DFT results

Formula & Symmetry & System & Functional & Remark & Result \\
\hline
CHCO adsorbed on Rh(100) & - & - & r2SCAN+rVV10//rev-vdW-DF2 & the same calculation in rev-vdW-DF2 missed its lab check & formation energy referenced to gas-phase CH4, H2O and H2 2.38 eV \\
gas-phase oxidative addition Mo(CH2CHCH2)Cp(CO) + CH4 → MoH(CH2CHCH2)(CH3)Cp(CO) & - & - & ωB97M-V//ωB97X-D3(BJ) & this method missed its lab check on transition metals' reaction enthalpies; the path may end in a higher isomer of the product & enthalpy of reaction at 298 K 0.5 kJ/mol; ΔG_rxn (100 °C, 1 bar) 59.2 kJ/mol; ΔG_rxn (200 °C, 1 bar) 74.8 kJ/mol; ΔG_rxn (300 °C, 1 bar) 90.2 kJ/mol; ΔG_rxn (400 °C, 1 bar) 105.4 kJ/mol \\
wurtzite AlN & P63mc, hexagonal & Mo replacing Al, net spin 4 μB at charge -1 and 5 μB at charge -2 & HSE06 & such values missed their lab check & PL band width W(0 K) for hole capture by the -2 state 0.46 eV \\
tetragonal (P42/nmc) Hf0.5Zr0.5O2 with Al on 3.12% of the cation sites and H on 1.56% of the anion sites & - & stress-free, one quasi-random Zr16Hf15AlO63H cell & r2SCAN & not checked against measurements; the cell is held, and may deform if free & ε∞ (mean) 4.86 \\
amorphous In-Ga oxide (In:Ga = 2:1) & - & O atom (bonded to 3 In and 1 Ga; 3.97 Å from the defect) at an O vacancy (charge +2; the missing O was bonded to 4 In; nearest metals In at 2.2 Å, In at 2.4 Å, In at 2.6 Å, In at 2.7 Å and In at 3.5 Å) & LAK on r2SCAN geometries & such values missed their lab check; a learned potential made the glass & ¹⁷O quadrupolar coupling constant C_Q -1.23 MHz \\
Si3N4/Al0.25Ga0.75N structure with polar interfaces & - & N vacancy (charge +3; 5.8 Å into the Al0.25Ga0.75N from the interface at the N face (000-1) of Al0.25Ga0.75N; nearest its centre are Al at 2.4 Å, Ga at 2.4 Å and Ga at 2.4 Å) in a stack & PBEsol on HSE06 geometries & atoms' shifts narrowly missed their lab check; one small model of the interface & defect-induced initial-state Ga 2p core-level shift for one atom 3.3 Å from the defect center 1.21 eV \\
Al2Au & Fm-3m, cubic & vacancy-mediated Mg diffusion, on Al's site, paired with a vacancy of Al & RPBE on r2SCAN geometries & not checked against measurements & solute–vacancy binding enthalpy at 0 K (positive when the pair is bound) 0.07 eV \\
clean Ge(001)-2×1 whose outermost atomic layer is Si & - & reaction BH3(g) → BH2* + H* (dissociative adsorption) at the two atoms of one dimer (bare Si and bare Si), 2.56 nm² cell & HSE06-D3(BJ)//r2SCAN+rVV10 & r2SCAN+rVV10 missed its lab check on barriers; a higher saddle may lie on the way; the saddle covers only a later part of the step; the saddle covers only part of the step & activation energy for the back reaction 0.01 eV \\
gas-phase oxidative-addition pathway from CoCl2 + SiH2Cl2 to Co(SiH2Cl)Cl3 & - & - & ωB97X-D3(BJ) & a species has a lower, rearranged form; a species is a high-lying sextet, not what would really form & ΔS of reaction at 1 bar and 298 K -116.2 J/(mol K); reaction zero-point energy change ΔE_ZPE -3.4 kJ/mol \\
amorphous InGaZnO4 with 6.9 OH per nm² & - & band of the bend of OH bonded to Al and In (one mode per cell) at the reacting site before the step O-H* + O-AlMe2* → (O)2AlMe* + CH4 (earlier: AlMe3 monomer binds at O-H and loses Me as CH4), 1.2 nm² cell & PBEsol & not checked against measurements; one small patch, and a learned potential made the glass; rough, from few k-points & sum of the two in-plane components of the infrared intensity per cell 58 km/mol \\
layered hexagonal AlN co-doped with 16.7 cat% Zn and 16.7 cat% Zr, held flat & - & clamped to the wurtzite phase's (0001) plane at +1% biaxial strain, one quasi-random Al32Zn8Zr8N48 cell & HSE06 on r2SCAN+rVV10 geometries & this method missed its lab check & computed energy band gap (counting any defect levels) 1.79 eV \\
freestanding Hf0.5Zr0.5O2 membrane with (100) faces and 6 cation layers, derived from the antipolar orthorhombic Pbca polymorph & - & indexed on a 10.0 × 5.2 × 5.1 Å cell, Hf and Zr in alternate planes, with 2 HCl taken up on each face per 27 Å² cell & r2SCAN+rVV10 & not checked against measurements & cation interlayer distance d_1,2, counted from the surface and averaged over the two sides of the slab 2.301 Å; cation interlayer distance d_2,3, counted from the surface and averaged over the two sides of the slab 2.697 Å; cation interlayer distance d_3,4, counted from the surface and averaged over the two sides of the slab 2.314 Å \\